## A15 Cr3Pt
DFT (r2SCAN) results
N(E) within ~0.4 eV of EF: 1.317 states/eV per atom

## Al2In2GaAs5 in Pm
DFT-PBE results
electron effective mass m*: 0.04 m_0

## CaMg2Bi2 in P-3m1, Sb on the Bi site, 1 of 12 replaced
HSE06@PBE results
calculated maximum bandgap in the neighbourhood of the Fermi energy: 1.241 eV
calculated energy gap between occupied and unoccupied states: 1.241 eV

## SiSn in P6_3mc, (10-10) face, 7.3-Å-thick slab passivated with hydrogen
HSE06@PBE results
ionization potential: 4.89 eV